crystal & space group & functional & remark & result \\
\hline
AlCo2Zr & #221 & r²SCAN & doubtful & Voigt–Reuss–Hill shear modulus 79.63 GPa; VRH Young's modulus 203.2 GPa; highest Γ-point phonon frequency of the simulation cell 327.2 1/cm; energy relative to the Fm-3m ordering 114.6 meV atom⁻¹; Poisson's ratio (Voigt–Reuss–Hill average) 0.276; longitudinal acoustic velocity (polycrystalline average) 6.064 km/s \\
SnPu & #225 & HSE & not the ground state & net magnetic moment μ 3.0 μB per atom \\
VPt & P4/nmm & r²SCAN-L & - & D(E) averaged from about 0.2 eV below to about 0.2 eV above EF 0.834 states/eV per atom; Fermi velocity averaged over the Fermi surface 3.415 10⁵ m/s \\
Hf3SSeTe4 & #156 & DFT-LDA & - & D(E) averaged from about 0.2 eV below to about 0.2 eV above EF 0.214 states/eV per atom \\